Calculated properties

At the r2SCAN+rVV10 level, one Y atom on a free-standing 1H-MoS$_2$ monolayer with a top-bottom S vacancy pair at the closest possible separation (landing site, 79 atoms in the sheet supercell) shows a HOMO energy referenced to vacuum at the atom-bearing face of -4.91 eV and a lowest unoccupied molecular orbital (LUMO) energy with respect to the vacuum on the atom's side of the sheet of -4.29 eV.
At the r2SCAN+rVV10 level, one Ni atom on free-standing monolayer InSe with one Se vacancy in the upper face (where it lands from above, in a periodic sheet of 63 atoms) shows a HOMO energy referenced to vacuum at the atom-bearing face of -5.81 eV and a lowest unoccupied molecular orbital (LUMO) energy with respect to the vacuum on the atom's side of the sheet of -4.38 eV.
At the HSE06+rVV10 on r2SCAN+rVV10 geometries level, one Co atom on defect-free freestanding single-layer 1T-HfSe$_2$ (landing site, 48 atoms in the sheet supercell) (remark: the spin state depends on the k-mesh) shows a HOMO energy referenced to vacuum at the atom-bearing face of -5.01 eV and a lowest unoccupied molecular orbital (LUMO) energy with respect to the vacuum on the atom's side of the sheet of -4.69 eV.
At the HSE06+rVV10 on r2SCAN+rVV10 geometries level, single Na adatom on a free-standing pristine GaSe monolayer (landing site, 64 atoms in the sheet supercell) (remark: the spin state depends on the k-mesh) shows a HOMO energy referenced to vacuum at the atom-bearing face of -3.03 eV and a lowest unoccupied molecular orbital (LUMO) energy with respect to the vacuum on the atom's side of the sheet of -2.75 eV.
At the r2SCAN+rVV10 level, one Rh atom on free-standing monolayer 1H-WS2 with a vacancy of one W and three of its S neighbours (cut from the upper face) (where it lands from above, in a periodic sheet of 77 atoms) shows a HOMO energy referenced to vacuum at the atom-bearing face of -5.55 eV and a lowest unoccupied molecular orbital (LUMO) energy with respect to the vacuum on the atom's side of the sheet of -5.26 eV.
At the r2SCAN+rVV10 level, single Mo atom on S-deficient freestanding monolayer 1H-MoS$_2$, one S atom removed from the top surface (adsorbed state reached from the upper face, periodic substrate layer of 80 atoms) shows a HOMO energy referenced to vacuum at the atom-bearing face of -5.45 eV and a lowest unoccupied molecular orbital (LUMO) energy with respect to the vacuum on the atom's side of the sheet of -4.77 eV.
At the r2SCAN+rVV10 level, one indium atom on a suspended hexagonal BN single layer with a four-atom nanopore centred on a missing N site, its three neighbours also missing (landing site, 68 atoms in the sheet supercell) shows a HOMO energy referenced to vacuum at the atom-bearing face of -5.89 eV and a lowest unoccupied molecular orbital (LUMO) energy with respect to the vacuum on the atom's side of the sheet of -5.55 eV.
At the HSE06+rVV10 on r2SCAN+rVV10 geometries level, one ruthenium atom on free-standing monolayer 1H-WS$_2$ with a vacancy of one tungsten and all its six sulfur neighbours (landing site, 74 atoms in the sheet supercell) shows a HOMO energy referenced to vacuum at the atom-bearing face of -5.94 eV and a lowest unoccupied molecular orbital (LUMO) energy with respect to the vacuum on the atom's side of the sheet of -5.42 eV.
According to r2SCAN+rVV10, one Fe atom on free-standing monolayer 1H-MoS2 with a 21.8° tilt boundary of pentagons and heptagons, with S-S bonds (where it lands, in a periodic sheet of 120 atoms) (remark: the cell has a second, opposite boundary) has a HOMO energy referenced to vacuum at the atom-bearing face of -5.50 eV and a lowest unoccupied molecular orbital (LUMO) energy with respect to the vacuum on the atom's side of the sheet of -5.43 eV.
At the r2SCAN+rVV10 level, one Pd atom on suspended single-layer 1H-WSe$_2$ containing one W vacancy (adsorbed state reached from the upper face, periodic substrate layer of 80 atoms) shows a HOMO energy referenced to vacuum at the atom-bearing face of -4.95 eV and a lowest unoccupied molecular orbital (LUMO) energy with respect to the vacuum on the atom's side of the sheet of -4.37 eV.
According to r2SCAN+rVV10, single Zn atom on S-deficient freestanding monolayer 1H-WS$_2$, one S atom removed from the top surface (adsorbed state reached from the upper face, periodic substrate layer of 80 atoms) has a HOMO energy referenced to vacuum at the atom-bearing face of -5.23 eV and a lowest unoccupied molecular orbital (LUMO) energy with respect to the vacuum on the atom's side of the sheet of -4.49 eV.
At the r2SCAN+rVV10 level, one Cr atom on free-standing pristine monolayer 1H-MoS2 (where it lands, in a periodic sheet of 81 atoms) shows a HOMO energy referenced to vacuum at the atom-bearing face of -4.38 eV and a lowest unoccupied molecular orbital (LUMO) energy with respect to the vacuum on the atom's side of the sheet of -4.21 eV.
According to HSE06+rVV10 on r2SCAN+rVV10 geometries, one Sn atom on free-standing monolayer 1H-WS2 with O in place of one S of the upper face (where it lands from above, in a periodic sheet of 81 atoms) has a HOMO energy referenced to vacuum at the atom-bearing face of -4.40 eV and a lowest unoccupied molecular orbital (LUMO) energy with respect to the vacuum on the atom's side of the sheet of -3.85 eV.
According to HSE06+rVV10 on r2SCAN+rVV10 geometries, one Cr atom on suspended single-layer 1H-WS$_2$ containing one W vacancy (landing site, 80 atoms in the sheet supercell) has a HOMO energy referenced to vacuum at the atom-bearing face of -6.14 eV and a lowest unoccupied molecular orbital (LUMO) energy with respect to the vacuum on the atom's side of the sheet of -4.49 eV.
According to r2SCAN+rVV10, single Rh adatom on a free-standing pristine GaS monolayer (landing site, 64 atoms in the sheet supercell) has a HOMO energy referenced to vacuum at the atom-bearing face of -5.35 eV and a lowest unoccupied molecular orbital (LUMO) energy with respect to the vacuum on the atom's side of the sheet of -4.61 eV.
At the r2SCAN+rVV10 level, Cu single atom on free-standing 1L 1T-PtSe$_2$ with one V_Pt (adsorbed state reached from the upper face, periodic substrate layer of 47 atoms) (remark: the spin state depends on the k-mesh) shows a HOMO energy referenced to vacuum at the atom-bearing face of -4.94 eV and a lowest unoccupied molecular orbital (LUMO) energy with respect to the vacuum on the atom's side of the sheet of -4.63 eV.
At the HSE06+rVV10 on r2SCAN+rVV10 geometries level, one Y atom on free-standing monolayer 1H-WS2 with two neighbouring S vacancies in the upper face (where it lands from above, in a periodic sheet of 79 atoms) shows a HOMO energy referenced to vacuum at the atom-bearing face of -5.09 eV and a lowest unoccupied molecular orbital (LUMO) energy with respect to the vacuum on the atom's side of the sheet of -4.04 eV.
At the HSE06+rVV10 on r2SCAN+rVV10 geometries level, one Ru atom on a free-standing 1H-MoS$_2$ monolayer with a top-bottom S vacancy pair at the closest possible separation (landing site, 79 atoms in the sheet supercell) shows a HOMO energy referenced to vacuum at the atom-bearing face of -5.88 eV and a lowest unoccupied molecular orbital (LUMO) energy with respect to the vacuum on the atom's side of the sheet of -4.38 eV.
According to r2SCAN+rVV10, isolated Sn atom on substrate-free 1T-ZrS$_2$ single layer with a cross-layer S vacancy pair on nearest-neighbour top and bottom sites (landing site, 46 atoms in the sheet supercell) (remark: the spin state depends on the k-mesh) has a HOMO energy referenced to vacuum at the atom-bearing face of -5.05 eV and a lowest unoccupied molecular orbital (LUMO) energy with respect to the vacuum on the atom's side of the sheet of -4.92 eV.
According to HSE06+rVV10 on r2SCAN+rVV10 geometries, Ir adatom on free-standing 1H-WSe$_2$ monolayer with a WSe_3 vacancy cut from the upper face, one W removed with three of its Se neighbours (adsorbed state reached from the upper face, periodic substrate layer of 77 atoms) has a HOMO energy referenced to vacuum at the atom-bearing face of -5.38 eV and a lowest unoccupied molecular orbital (LUMO) energy with respect to the vacuum on the atom's side of the sheet of -4.62 eV.
According to HSE06+rVV10 on r2SCAN+rVV10 geometries, single Re adatom on a free-standing pristine InSe monolayer (landing site, 64 atoms in the sheet supercell) (remark: the spin state depends on the k-mesh) has a HOMO energy referenced to vacuum at the atom-bearing face of -4.28 eV and a lowest unoccupied molecular orbital (LUMO) energy with respect to the vacuum on the atom's side of the sheet of -3.90 eV.
According to HSE06+rVV10 on r2SCAN+rVV10 geometries, single K atom on free-standing ML 1H-WS$_2$ with an in-plane S divacancy, both vacancies in the top face at adjacent sites (adsorbed state reached from the upper face, periodic substrate layer of 79 atoms) has a HOMO energy referenced to vacuum at the atom-bearing face of -4.50 eV and a lowest unoccupied molecular orbital (LUMO) energy with respect to the vacuum on the atom's side of the sheet of -3.72 eV.
According to HSE06+rVV10 on r2SCAN+rVV10 geometries, Pb adatom on free-standing single-layer hexagonal BN with an SW defect (adsorbed state reached from the upper face, periodic substrate layer of 72 atoms) (remark: the atom heals the defect) has a HOMO energy referenced to vacuum at the atom-bearing face of -5.32 eV and a lowest unoccupied molecular orbital (LUMO) energy with respect to the vacuum on the atom's side of the sheet of -2.37 eV.
At the HSE06+rVV10 on r2SCAN+rVV10 geometries level, single Ir adatom on a free-standing pristine GaSe monolayer (landing site, 64 atoms in the sheet supercell) shows a HOMO energy referenced to vacuum at the atom-bearing face of -4.58 eV and a lowest unoccupied molecular orbital (LUMO) energy with respect to the vacuum on the atom's side of the sheet of -3.73 eV.